Formula & Space group & System & Theory & Volume per atom [A^3/atom] \\
\hline
Cd2SSe & P3m1, trigonal & (0001) biaxial strain, ε = -3.6% & MACE-MPA-0 (machine-learned potential) & 27 \\
TiSi2O6 & C222, orthorhombic & - & MACE-MPA-0 (machine-learned potential) & 16 \\